Simulation summary

Q: What does r²SCAN give for Cr2VS4 (space group C2/m)?
A: The n-type DOS effective mass is 4.0 m₀, the electron effective density of states (Nc) at 300 K is 2e+20 cm⁻³, the energy of the next same-spin conduction band above the lowest conduction band is 0.11 eV, the hole effective mass m<sub>h</sub>* is 1.2 m₀, the m*<sub>DOS</sub>,h is 1.1 m₀ and the 300 K effective density of valence-band states N<sub>V</sub> is 3e+19 cm⁻³.

Q: What does r²SCAN give for orthorhombic Ca<sub>2</sub>PdPtGe<sub>4</sub> (space group Amm2)?
A: The density of states at the Fermi level is 0.29 per eV per atom.

Task: estimate the r²SCAN result for monoclinic Y<sub>3</sub>Rh<sub>2</sub>Ge<sub>4</sub> (space group C2/m).
Answer: partial DOS of Y 4d states at E<sub>F</sub> per eV and Y atom 0.76, partial DOS of Rh 4d states at E<sub>F</sub> per eV and Rh atom 0.52, partial DOS of Ge 4s states at E<sub>F</sub> per eV and Ge atom 0.023 and partial DOS of Ge 4p states at E<sub>F</sub> per eV and Ge atom 0.24

Task: estimate the r²SCAN result for orthorhombic FePd (space group Pmma).
Answer: shear modulus 50.8 GPa, E-modulus 139 GPa, Poisson's ratio 0.37, mass density 9.77 g/cc, incompressibility K 172 GPa and A^U 1.6